Compound  Symmetry  Case  Functional  Remark  Result
amorphous In-Ga-Zn-O (In:Ga:Zn = 1:3:6)  -  O atom (bonded to 1 In, 1 Ga and 1 Zn; 3.52 Å from the defect) at interstitial H (charge -1; as H on metal; nearest metals Zn at 1.7 Å, Ga at 1.9 Å, Ga at 2.8 Å, In at 2.8 Å and Zn at 2.9 Å)  r²SCAN  not checked against measurements; a learned potential made the glass; usually not the lowest form at this charge; without the cell's charged background, about 0.2 eV higher per unit of positive charge; with the core hole its sign may differ  O 1s BE shift (initial state only) vs. mean O BE of the defect-free film -0.10 eV; initial-state O 1s core-level shift (CLS) from the same atom's binding energy in the pristine structure -0.02 eV
Ge+Ce co-substituted ZrO2 with the tetragonal P42/nmc structure (cation-site fractions: 3.12% Ge, 3.12% Ce)  -  zero external stress, random alloy modelled by one Zr30GeCeO64 SQS  HSE06 on r2SCAN+rVV10 geometries  not checked against measurements  calculated E_gap (counting any defect levels) 4.22 eV
CoSi2  Fm-3m  dissolved Fe, rich limits set by the pure elements or spontaneous vacancies, ignoring other compounds  r²SCAN  not checked against measurements  activation energy for interstitial diffusion at equilibrium under Co-rich conditions, referenced to the most stable site 2.80 eV; activation energy for interstitial diffusion at equilibrium under Si-rich conditions, referenced to the most stable site 2.80 eV
amorphous InGaZnO4 with a surface OH density of 6.9 nm⁻²  -  band of the Al-O stretch of O bonded to Al, C and Ga (mixed with the skeletal bend at O bonded to Al, C and Ga; one mode per cell) at the reacting site after the step O-AlMe(OiPr)* + H2O → O-Al(OH)(OiPr)* + CH4 (earlier: AlMe2(OiPr) monomer binds at O-H and loses Me as CH4), 1.2 nm² supercell  GGA-PBEsol  such values missed their lab check in r2SCAN+rVV10; one small patch, and a learned potential made the glass; the product may have lower forms  harmonic frequency 647 cm-1